Formula & Space group & Theory & Result \\
\hline
AlGd$_3$O & Pm-3m, No. 221 & DFT (r2SCAN) & ε$_2$^inter(3 eV) 10; ε$_2$^inter(5 eV) 5.5 \\
Zn$_8$Pt$_4$Mg & I4/mmm, No. 139 & DFT (r2SCAN) & partial DOS of Pt 5d states at E$_F$ per eV and Pt atom 0.19; partial DOS of Zn 3d states at E$_F$ per eV and Zn atom 0.007 \\
ZrCu2Al4 & P21/m & DFT (r2SCAN) & 46 component of the elastic stiffness tensor in Voigt notation -0.7 GPa \\
CdBaTl$_2$F$_6$ & P2$_1$/c, No. 14 & DFT (r2SCAN) & V$_{zz}$(Cd) 2.68 ×10²¹ V/m²; electric field gradient asymmetry η at the cadmium nucleus 0.83 \\
C$_4$H$_{18}$N$_2$O$_9$P$_2$Zn & P-1, No. 2 & r²SCAN+rVV10 shifted to the HSE06 gap & direct optical absorption onset E$_{onset}$ at 1 μm⁻¹ 7.33 eV; calculated optical absorption onset relative to E$_g$ 0.50 eV; direct optical absorption onset E$_{onset}$ at 10 μm⁻¹ 8.32 eV; α$_{dir}$(589 nm) 0.00 per μm; ideal PCE at 0.5 μm absorber thickness (direct transitions only) 0.0 % \\
AlCuAc$_2$O$_6$ & P4/mmm, No. 123 & DFT (r2SCAN) & mean Cu Bader volume 7.1 Å^3; mean Al Bader volume 3.2 Å^3; mean Ac Bader volume 19.1 Å^3; mean O Bader volume 11.6 Å^3 \\
LaAgLi$_2$Br$_6$ & R3, No. 146 & r²SCAN+rVV10 shifted to the HSE06 gap & long-wavelength refractive index 1.90; electronic contribution to the dielectric constant 3.60; 589 nm refractive index 1.94; Δn (long-wavelength limit) 0.020; birefringence (λ = 589 nm) 0.022; Abbe number (ν$_d$) 30 \\
MnTl$_3$Na$_3$Br$_8$ & R-3m, No. 166 & r²SCAN+U+rVV10 & volume 31.5 Å³ per atom \\